MnMg2PN4 (Fmm2, #42); DFT (r2SCAN); polycrystalline shear wave velocity 4.928 km/s; ΘD (elastic) 732.5 K
Sn2NiPd4In (Amm2, #38); MACE-MPA-0 (machine-learned potential) (remark: without LO-TO splitting); ω_max(Γ) 207 cm-1
InAg3P2O8 (C2/m, #12), -1.5% biaxial strain in the (001) plane; DFT (PBEsol); theoretical minimum direct energy gap 1.441 eV
MnTa2S2Se4 (P3m1, #156), spins alternating (0001) planes; r²SCAN+rVV10; density of states N(E) averaged over approximately EF ± 0.4 eV 0.390 states/eV per atom; maximum site-projected spin moment 3.430 Bohr magnetons
MgAu2SiSeTe3 (P1, #1); PET-MAD-S 1.6 (machine-learned potential) (remark: without LO-TO splitting); ω_max(Γ) 387 cm-1
AlCo2Zr (P4/mmm, #123), P4/mmm order with 67% unlike pairs; MS0; net magnetization 0.3 μ_B/atom; vs experimental value: AlCo2Zr (Fm-3m): saturation moment per atom 0.152 μB (at 4.2 or 5 K)
Mg3Zn3S5Se (P1), +2.4% uniaxial strain along [100], other dimensions held; PET-OMAD-S (machine-learned potential); elastic strain energy 3.492 meV/atom; σ_uniaxial (tensile > 0) 2.176 GPa
MgHgZn3Te5 (Imm2); DFT (r2SCAN); theoretical minimum direct energy gap 1.256 eV
SnAgSb (P3m1, #156); hybrid DFT (HSE06); theoretical electronic band gap 0.0 eV
Sc2Al3SiGe (P-1), +4.5% biaxial strain in the (001) plane; DFT (r2SCAN); density of states N(E) averaged over approximately EF ± 0.4 eV 0.313 states/eV per atom; elastic strain energy 40.37 meV/atom; average in-plane stress (σxx + σyy)/2 (tensile > 0) 7.392 GPa
MnCaAsH (P4/nmm, #129), at 5 GPa; DFT (PBEsol); density of states N(E) averaged over approximately EF ± 0.2 eV 0.350 states/eV per atom; spin polarization near the Fermi level -27.18 %; maximum site-projected spin moment 1.736 Bohr magnetons; magnetocrystalline anisotropy K per atom (K > 0 for an easy axis) 0.070 meV/atom; E_MCA/V (easy axis positive) 0.820 MJ/m³; orbital moment m_orb of the most strongly magnetic element 0.027 Bohr magnetons
kotulskite (PdTe) (P6_3/mmc, #194); hybrid DFT (HSE06); density of states N(E) averaged over approximately EF ± 0.2 eV 0.352 states/eV per atom; mean magnitude of the group velocity on the Fermi surface 7.317 10⁵ m/s
Al3MnNi2Y3 (P-62m, #189); WC; density of states N(E) averaged over approximately EF ± 0.2 eV 0.761 states/eV per atom; spin polarization near the Fermi level 9.99 %; maximum site-projected spin moment 2.381 Bohr magnetons
Ta3HfSi2C6 (P3m1, #156); HSEsol; theoretical electronic band gap 0.0 eV
rock-salt InSe (Fm-3m, #225), at 1.5 GPa; DFT (PBEsol); V/N 24 Å3/atom
Ga2Na2S3Se (R3m, #160); DFT-LDA (remark: doubtful: it includes the strain energy of another functional's geometry); formation energy from the elements -0.3 eV/atom